[r2SCAN meta-GGA] α-alumina, La(Al), charge 0: Bader charge of O (mean over 3 atoms 2.1 Å from the defect's centre) = -1.58 e, Bader charge of O (mean over 3 atoms 2.5 Å from the defect's centre) = -1.62 e, Bader charge of O (mean over 3 atoms 2.9 Å from the defect's centre) = -1.67 e, Bader charge of Al (mean over 3 atoms 3.0 Å from the defect's centre) = 2.51 e, Bader charge of O (mean over 3 atoms 3.1 Å from the defect's centre) = -1.67 e, Bader charge of Al (one atom 3.1 Å from the defect's centre) = 2.51 e
[r²SCAN on r²SCAN+rVV10 geometries] α-cristobalite SiO2(101) surface with 4.9 single silanol groups per nm², surface O atom (bonded to H and Si, and to Hf of the adsorbate; 0.1 Å above the adsorbate-free surface's top heavy atom) beside the adsorbed product of the step B-O-H* + HfCl4 → B-O-HfCl3* + HCl (earlier: BCl3 binds at O-H and loses Cl as HCl, then H2O replaces the grafted group's Cl with OH, releasing HCl (twice)), coverage 0.61 per nm² (remark: the product may have lower forms): Bader charge of O (ground state) = -1.46 e, Bader charge of O (with the core hole, counting its charge) = -0.90 e
[r2SCAN meta-GGA] IGZO in #10, Mg(Zn)–Al(Zn) complex, Ga and Zn ordered in rows, charge +1: Bader charge of O (one atom 1.0 Å from the defect's centre) = -1.51 e, Bader charge of O (one atom 2.4 Å from the defect's centre) = -1.44 e, Bader charge of O (one atom 2.5 Å from the defect's centre) = -1.42 e, Bader charge of O (mean over 2 atoms 2.6 Å from the defect's centre) = -1.35 e, Bader charge of O (mean over 2 atoms 2.7 Å from the defect's centre) = -1.34 e, Bader charge of Ga (mean over 2 atoms 2.8 Å from the defect's centre) = 1.92 e
[r²SCAN on r²SCAN+rVV10 geometries] hydroxylated m-HfO2(-111) with terminal and bridging OH coverages of 2.3 and 2.3 nm⁻², surface O atom (bonded to 3 Hf, and to Mo of the adsorbate; 1.5 Å below the adsorbate-free surface's top heavy atom) beside the adsorbed product of the step O-H* + MoO2Cl2 → O-MoO2Cl* + HCl, coverage 0.76 per nm² (remark: the product may have lower forms): Bader charge of O (ground state) = -1.31 e, Bader charge of O (with the core hole, counting its charge) = -0.82 e